Relaxed structures from a DFT study of Ta on Si's site at the Si core of the 90° Shockley partial in SiC (F-43m)

They can include metastable forms and reference structures, such as a clean host or a free molecule. Learned potentials proposed many of the starting structures, and made any amorphous part.

The defect in the dipole's cell (C288Si287Ta, charge -1), relaxed in r2SCAN:
576
Lattice="15.0888 -15.1411 0.0158 16.9147 15.1411 -0.0209 0 0 12.3218" pbc="T T T"
C 12.052 -10.418 0.011
Si 13.834 -9.778 0.01
C 8.444 -7.881 0.019
C 13.823 -7.885 0.007
Si 15.607 -7.252 0.006
C 15.648 -5.364 0.005
C 20.927 -5.379 0.005
Si 22.699 -4.786 0.022
Si 6.601 -4.68 0.018
Si 17.433 -4.73 0.003
C 22.753 -2.9 0.023
C 27.842 -2.92 0.008
C 6.415 -2.788 0.042
C 12.224 -2.83 0.002
C 17.545 -2.842 0
Si 2.861 -2.191 0.017
Si 14.053 -2.2 0.003
C 2.601 -0.302 0.031
C 14.303 -0.315 0.002
Si 0.799 0.323 0.004
Si 5.983 0.421 -0.002
C 16.282 2.213 -0.003
C 27.264 2.156 0.006
Si 18.081 2.844 -0.006
Si 29.039 2.828 -0.006
Si 12.822 2.887 -0.004
C 18.155 4.736 0.001
C 23.549 4.684 0.03
C 12.865 4.757 0.003
Si 25.35 5.332 0.006
Si 14.629 5.372 0.002
Si 19.95 5.357 0.006
C 9.338 7.239 -0.004
C 14.634 7.252 0.006
C 19.966 7.255 0.004
Si 11.102 7.847 0.019
Si 16.399 7.886 0
Si 21.755 7.89 0.01
C 11.08 9.711 0.047
C 16.36 9.774 -0.003
C 21.729 9.791 0.002
Si 12.825 10.352 0.006
Si 18.124 10.409 -0.005
C 18.02 12.299 -0.012
Si 14.466 12.906 -0.016
Si 10.91 0.464 0.123
Si 23.541 2.758 0.066
Si 24.521 -2.325 0.171
C 25.055 -0.501 0.607
Si 8.797 0.467 1.133
C 26.588 -0.495 1.317
C 13.047 -12.937 1.547
C 14.735 -10.407 1.549
C 20.022 -10.353 1.532
Si 16.501 -9.768 1.547
C 11.132 -7.894 1.55
C 16.489 -7.883 1.545
C 21.773 -7.88 1.536
Si 12.931 -7.256 1.549
Si 23.544 -7.295 1.549
Si 18.259 -7.245 1.543
C 18.293 -5.366 1.543
Si 9.395 -4.713 1.534
Si 14.778 -4.729 1.547
Si 20.066 -4.75 1.545
C 20.152 -2.867 1.539
C 14.894 -2.838 1.55
Si 16.704 -2.202 1.54
C 22.173 -0.38 1.49
C 16.943 -0.316 1.525
Si 18.764 0.314 1.497
Si 30.167 0.311 1.512
C 3.247 2.237 1.534
C 13.649 2.217 1.539
C 18.963 2.202 1.528
C 8.446 2.306 1.463
Si 15.427 2.848 1.538
Si 20.794 2.807 1.534
Si 4.965 2.923 1.518
Si 10.196 2.933 1.519
C 15.496 4.736 1.542
C 20.847 4.712 1.544
C 26.242 4.665 1.54
C 10.218 4.786 1.534
Si 6.693 5.404 1.505
Si 11.987 5.373 1.542
Si 17.275 5.367 1.541
C 17.29 7.26 1.542
Si 13.746 7.868 1.547
Si 19.07 7.892 1.542
C 13.711 9.746 1.549
C 19.036 9.788 1.539
Si 15.459 10.393 1.538
Si 20.815 10.436 1.541
C 15.364 12.279 1.526
Si 17.101 12.93 1.527
C 16.878 14.822 1.52
Si 14.807 -12.295 1.551
Si 11.13 -9.807 1.553
Si 7.545 -7.232 1.562
C 12.973 -5.357 1.55
C 23.541 -5.447 1.558
C 7.555 -5.3 1.553
Si 25.29 -4.841 1.625
C 3.791 -2.808 1.575
C 9.535 -2.821 1.574
Si 21.924 -2.27 1.553
Si 26.963 -2.332 1.555
Si 11.388 -2.17 1.551
Si 5.564 -2.125 1.584
C 11.759 -0.306 1.588
C 5.311 -0.236 1.607
Si 13.505 0.325 1.558
Si 3.462 0.352 1.566
Si 26.265 2.728 1.553
Si 22.653 5.331 1.569
C 11.987 7.238 1.555
C 22.667 7.253 1.552
C 25.262 -2.997 1.715
C 24.382 2.108 1.657
Si 23.919 0.233 1.869
C 9.089 -0.288 2.89
C 29.272 -0.338 3.012
Si 21.34 0.271 3.019
Si 27.397 0.263 2.964
Si 7.577 2.944 3.007
C 7.577 4.801 3.039
C 15.707 -12.925 3.09
Si 17.455 -12.282 3.093
C 12.049 -10.426 3.09
C 17.39 -10.399 3.087
Si 13.831 -9.783 3.088
Si 19.143 -9.752 3.082
C 8.443 -7.887 3.1
C 13.824 -7.89 3.087
C 19.128 -7.882 3.083
Si 15.607 -7.255 3.085
Si 20.893 -7.271 3.078
Si 10.244 -7.249 3.095
C 15.649 -5.367 3.085
C 20.903 -5.414 3.084
C 10.274 -5.338 3.094
Si 22.668 -4.845 3.091
Si 12.095 -4.713 3.095
Si 17.433 -4.731 3.082
Si 6.653 -4.635 3.096
C 22.677 -3.019 3.089
C 27.844 -2.906 3.103
C 12.205 -2.815 3.114
C 17.543 -2.846 3.08
C 6.644 -2.665 3.092
Si 2.848 -2.196 3.1
Si 14.048 -2.195 3.098
Si 19.328 -2.22 3.077
Si 8.629 -2.117 3.051
C 2.61 -0.304 3.09
C 14.305 -0.312 3.11
C 19.55 -0.332 3.056
Si 0.812 0.324 3.073
Si 10.865 0.343 3.084
Si 16.109 0.322 3.084
C 11.014 2.233 3.057
C 16.288 2.212 3.077
C 21.659 2.159 3.097
C 27.239 2.162 3.066
C 5.815 2.361 3.064
Si 12.79 2.849 3.074
Si 18.088 2.842 3.072
Si 29.028 2.817 3.062
C 12.846 4.732 3.082
C 18.16 4.737 3.078
C 23.545 4.682 3.13
Si 25.35 5.327 3.088
Si 9.341 5.394 3.069
Si 14.619 5.36 3.081
Si 19.956 5.36 3.083
C 9.337 7.249 3.08
C 14.628 7.242 3.085
C 19.977 7.267 3.081
Si 11.106 7.843 3.101
Si 16.395 7.88 3.081
Si 21.771 7.908 3.086
C 11.089 9.696 3.129
C 16.356 9.769 3.078
C 21.761 9.832 3.079
Si 12.824 10.355 3.095
Si 18.12 10.407 3.077
C 18.011 12.296 3.072
Si 14.46 12.915 3.058
Si 6.004 0.51 3.207
Si 23.529 2.759 3.186
Si 24.356 -2.348 3.267
C 23.846 -0.514 3.731
Si 8.102 0.508 4.243
C 22.307 -0.501 4.404
C 26.731 -0.383 4.549
C 8.434 2.319 4.544
C 13.032 -12.941 4.623
Si 14.802 -12.301 4.628
C 14.731 -10.411 4.629
C 20.025 -10.359 4.629
Si 11.149 -9.788 4.633
Si 16.499 -9.772 4.627
C 11.145 -7.887 4.631
C 16.487 -7.887 4.625
C 21.775 -7.879 4.619
Si 12.938 -7.254 4.628
Si 23.545 -7.285 4.635
Si 7.545 -7.231 4.639
Si 18.256 -7.249 4.622
C 12.981 -5.361 4.627
C 18.288 -5.373 4.623
C 23.543 -5.43 4.644
C 7.552 -5.3 4.636
Si 20.06 -4.763 4.621
Si 9.373 -4.674 4.631
Si 14.783 -4.731 4.626
C 20.139 -2.89 4.62
C 3.803 -2.828 4.629
C 14.904 -2.844 4.628
C 9.413 -2.744 4.643
Si 21.907 -2.327 4.611
Si 26.956 -2.274 4.633
Si 16.709 -2.203 4.622
Si 5.575 -2.142 4.632
C 16.945 -0.317 4.62
Si 3.411 0.338 4.645
Si 13.442 0.337 4.643
Si 18.744 0.317 4.603
Si 30.146 0.307 4.572
C 3.248 2.232 4.621
C 13.638 2.22 4.618
C 18.951 2.208 4.617
Si 15.425 2.845 4.616
Si 20.775 2.822 4.621
Si 26.334 2.806 4.639
Si 4.973 2.914 4.617
Si 10.193 2.896 4.594
C 15.494 4.734 4.62
C 20.84 4.723 4.628
C 26.277 4.709 4.624
C 10.214 4.763 4.606
Si 6.696 5.401 4.59
Si 11.983 5.365 4.624
Si 17.275 5.365 4.619
C 11.985 7.232 4.637
C 17.289 7.256 4.621
C 22.665 7.262 4.632
Si 13.746 7.864 4.627
Si 19.07 7.887 4.621
C 13.713 9.739 4.628
C 19.036 9.782 4.616
Si 15.459 10.394 4.617
Si 20.815 10.425 4.617
C 15.362 12.284 4.606
Si 17.1 12.931 4.607
C 16.879 14.823 4.585
Si 25.299 -4.829 4.683
C 25.276 -2.977 4.74
Si 11.313 -2.159 4.655
C 5.157 -0.278 4.676
C 11.578 -0.273 4.689
C 24.554 2.141 4.742
Si 22.647 5.343 4.65
Si 24.985 0.259 4.954
C 7.82 -0.284 5.958
Si 21.513 0.262 6.049
Si 8.325 -2.139 6.098
C 19.64 -0.335 6.101
C 29.354 -0.342 6.127
Si 27.562 0.262 6.082
C 21.69 2.161 6.138
C 5.868 2.26 6.141
Si 7.585 2.934 6.096
C 7.575 4.791 6.124
Si 9.342 5.384 6.145
C 18.026 12.299 6.149
Si 14.464 12.906 6.145
C 15.703 -12.927 6.17
Si 17.451 -12.282 6.17
C 12.053 -10.422 6.173
C 17.39 -10.395 6.167
Si 13.834 -9.781 6.171
Si 19.143 -9.738 6.16
C 8.444 -7.88 6.181
C 13.826 -7.889 6.168
C 19.134 -7.865 6.162
Si 15.609 -7.254 6.166
Si 20.903 -7.251 6.159
Si 10.245 -7.246 6.168
C 15.652 -5.366 6.166
C 20.927 -5.379 6.165
C 10.28 -5.335 6.156
Si 22.699 -4.786 6.182
Si 6.604 -4.692 6.176
Si 12.1 -4.72 6.164
Si 17.436 -4.73 6.163
C 22.753 -2.9 6.184
C 27.841 -2.92 6.169
C 6.526 -2.8 6.175
C 12.211 -2.829 6.162
C 17.55 -2.843 6.16
Si 2.871 -2.194 6.176
Si 14.048 -2.2 6.162
Si 19.342 -2.217 6.152
C 2.606 -0.307 6.19
C 14.299 -0.315 6.162
Si 0.802 0.322 6.164
Si 16.099 0.324 6.15
Si 6.044 0.364 6.172
C 16.281 2.213 6.158
C 27.263 2.156 6.167
C 11.071 2.342 6.151
Si 18.081 2.844 6.155
Si 23.541 2.759 6.227
Si 29.039 2.826 6.156
Si 12.826 2.894 6.159
C 18.155 4.736 6.162
C 23.549 4.685 6.191
C 12.867 4.761 6.165
Si 25.35 5.333 6.168
Si 14.63 5.375 6.163
Si 19.951 5.357 6.166
C 9.338 7.24 6.156
C 14.636 7.254 6.167
C 19.967 7.257 6.165
Si 11.103 7.848 6.179
Si 16.4 7.887 6.161
Si 21.757 7.891 6.17
C 11.08 9.712 6.208
C 16.361 9.774 6.158
C 21.732 9.794 6.161
Si 12.825 10.352 6.167
Si 18.126 10.409 6.156
Si 24.521 -2.325 6.332
Si 10.916 0.494 6.295
C 25.055 -0.501 6.768
Si 8.815 0.506 7.32
C 26.588 -0.496 7.478
C 9.422 -2.735 7.6
C 8.445 2.32 7.621
C 13.047 -12.938 7.708
Si 14.808 -12.295 7.71
C 14.735 -10.408 7.709
C 20.025 -10.361 7.687
Si 11.131 -9.808 7.713
Si 16.502 -9.768 7.707
C 11.135 -7.896 7.707
C 16.49 -7.884 7.706
C 21.773 -7.878 7.696
Si 12.933 -7.258 7.708
Si 23.544 -7.294 7.709
Si 7.547 -7.228 7.724
Si 18.259 -7.245 7.703
C 12.977 -5.36 7.706
C 18.294 -5.366 7.703
C 23.541 -5.446 7.719
C 7.554 -5.293 7.713
Si 9.376 -4.666 7.672
Si 14.781 -4.73 7.704
Si 20.067 -4.749 7.706
C 20.153 -2.866 7.7
C 3.822 -2.809 7.722
C 14.901 -2.84 7.702
Si 21.925 -2.27 7.714
Si 26.962 -2.331 7.717
Si 11.36 -2.154 7.685
Si 16.708 -2.202 7.697
Si 5.611 -2.139 7.737
C 22.173 -0.38 7.65
C 11.762 -0.3 7.747
C 16.945 -0.316 7.684
Si 3.468 0.346 7.72
Si 13.509 0.326 7.719
Si 18.765 0.314 7.657
Si 30.166 0.31 7.672
C 3.253 2.232 7.691
C 13.65 2.219 7.7
C 18.964 2.203 7.689
Si 26.265 2.728 7.714
Si 15.429 2.849 7.7
Si 20.795 2.808 7.695
Si 4.974 2.911 7.672
Si 10.2 2.944 7.683
C 15.497 4.737 7.703
C 20.848 4.713 7.705
C 26.243 4.666 7.702
C 10.218 4.793 7.697
Si 22.654 5.333 7.73
Si 6.692 5.407 7.663
Si 11.989 5.377 7.704
Si 17.276 5.368 7.702
C 11.988 7.241 7.717
C 17.291 7.261 7.703
C 22.668 7.257 7.713
Si 13.747 7.87 7.708
Si 19.072 7.893 7.703
C 13.712 9.747 7.71
C 19.04 9.79 7.7
Si 15.46 10.393 7.699
Si 20.822 10.434 7.701
C 15.365 12.279 7.686
Si 17.102 12.93 7.686
C 16.877 14.821 7.678
Si 25.29 -4.84 7.786
C 5.32 -0.253 7.764
C 24.382 2.109 7.818
C 25.262 -2.997 7.876
Si 23.919 0.234 8.03
C 9.094 -0.266 9.054
Si 27.397 0.264 9.125
C 15.706 -12.926 9.248
Si 17.455 -12.281 9.25
C 17.39 -10.399 9.245
Si 13.832 -9.783 9.248
Si 19.143 -9.752 9.237
C 13.825 -7.89 9.247
C 19.128 -7.882 9.241
Si 15.607 -7.254 9.245
Si 20.893 -7.27 9.239
Si 10.243 -7.241 9.242
C 15.65 -5.367 9.244
C 20.903 -5.414 9.245
C 10.273 -5.322 9.224
Si 12.098 -4.71 9.243
Si 17.434 -4.73 9.243
C 12.215 -2.813 9.238
C 17.543 -2.845 9.24
Si 14.055 -2.194 9.242
Si 19.328 -2.22 9.237
Si 8.63 -2.096 9.163
C 2.606 -0.304 9.241
C 19.55 -0.332 9.216
C 29.273 -0.338 9.172
Si 0.81 0.324 9.229
Si 10.876 0.349 9.249
Si 16.113 0.323 9.244
Si 21.34 0.272 9.18
C 11.017 2.238 9.218
C 16.29 2.213 9.238
C 27.239 2.162 9.226
C 5.81 2.365 9.225
Si 18.089 2.843 9.234
Si 29.028 2.817 9.222
Si 12.793 2.852 9.236
Si 7.57 2.959 9.165
C 12.847 4.734 9.243
C 18.161 4.738 9.239
C 7.574 4.81 9.197
Si 25.351 5.33 9.25
Si 9.341 5.398 9.233
Si 14.62 5.361 9.242
Si 19.958 5.361 9.245
C 14.629 7.244 9.246
C 9.337 7.251 9.242
C 19.978 7.268 9.243
Si 16.396 7.881 9.243
Si 21.773 7.91 9.249
C 16.358 9.77 9.239
C 21.764 9.835 9.242
Si 18.122 10.407 9.237
C 18.016 12.296 9.226
Si 14.46 12.915 9.218
C 12.049 -10.427 9.25
C 8.444 -7.883 9.26
Si 22.668 -4.845 9.252
Si 6.656 -4.631 9.261
C 22.677 -3.019 9.25
C 27.845 -2.906 9.264
C 6.653 -2.66 9.271
Si 2.855 -2.195 9.25
C 14.313 -0.311 9.267
C 21.659 2.16 9.258
Si 23.53 2.76 9.347
C 23.546 4.684 9.291
Si 11.106 7.844 9.262
C 11.089 9.697 9.29
Si 12.825 10.355 9.256
Si 24.356 -2.348 9.429
Si 5.988 0.511 9.359
C 23.846 -0.514 9.892
Si 8.073 0.541 10.377
C 22.306 -0.5 10.565
C 9.539 -2.769 10.677
C 26.731 -0.382 10.71
Si 30.146 0.308 10.732
C 8.43 2.339 10.695
C 16.88 14.824 10.744
C 13.032 -12.941 10.784
Si 14.802 -12.3 10.788
C 14.731 -10.41 10.79
C 20.02 -10.349 10.786
Si 11.149 -9.785 10.791
Si 16.499 -9.771 10.787
C 11.143 -7.881 10.784
C 16.487 -7.886 10.786
C 21.775 -7.878 10.781
Si 12.937 -7.251 10.786
Si 23.545 -7.284 10.798
Si 7.546 -7.228 10.801
Si 18.256 -7.249 10.782
C 12.979 -5.357 10.782
C 18.288 -5.372 10.784
C 23.543 -5.429 10.805
C 7.558 -5.289 10.798
Si 20.06 -4.763 10.783
Si 25.299 -4.828 10.845
Si 9.39 -4.682 10.775
Si 14.781 -4.729 10.784
C 20.138 -2.89 10.781
C 3.788 -2.826 10.784
C 14.901 -2.842 10.783
Si 21.907 -2.327 10.772
Si 26.957 -2.274 10.794
Si 11.374 -2.157 10.788
Si 16.707 -2.201 10.781
Si 5.549 -2.127 10.802
C 5.131 -0.265 10.826
C 11.605 -0.272 10.84
C 16.947 -0.316 10.781
Si 3.394 0.344 10.799
Si 13.454 0.341 10.802
Si 18.745 0.318 10.764
C 3.239 2.237 10.779
C 13.643 2.222 10.779
C 18.952 2.208 10.778
Si 15.427 2.846 10.777
Si 20.775 2.823 10.782
Si 26.335 2.807 10.799
Si 4.96 2.929 10.774
Si 10.192 2.898 10.755
C 15.495 4.736 10.781
C 20.841 4.724 10.789
C 26.278 4.71 10.784
C 10.214 4.765 10.768
Si 22.647 5.344 10.812
Si 6.694 5.403 10.753
Si 11.983 5.366 10.786
Si 17.276 5.365 10.78
C 11.986 7.233 10.798
C 17.29 7.257 10.782
C 22.666 7.264 10.795
Si 13.746 7.864 10.788
Si 19.07 7.888 10.783
C 13.714 9.739 10.789
C 19.035 9.782 10.777
Si 15.459 10.394 10.778
Si 20.813 10.427 10.779
C 15.364 12.285 10.764
Si 17.103 12.932 10.764
C 25.277 -2.976 10.901
C 24.554 2.142 10.903
Si 24.986 0.259 11.115
C 7.712 -0.153 12.086
Si 21.513 0.262 12.21
Si 27.563 0.262 12.243
C 15.7 -12.925 12.331
Si 17.447 -12.279 12.332
C 17.389 -10.393 12.328
Si 19.141 -9.734 12.322
C 19.133 -7.863 12.323
Si 20.904 -7.251 12.322
Si 10.247 -7.249 12.326
C 10.287 -5.343 12.313
Si 12.104 -4.72 12.324
Si 19.339 -2.217 12.313
Ta 8.418 -2.118 12.282
C 19.639 -0.335 12.263
C 29.356 -0.341 12.288
Si 16.099 0.324 12.312
C 21.69 2.16 12.299
C 5.839 2.297 12.303
C 11.066 2.324 12.309
Si 7.578 2.928 12.261
C 7.574 4.789 12.287
Si 9.341 5.382 12.307
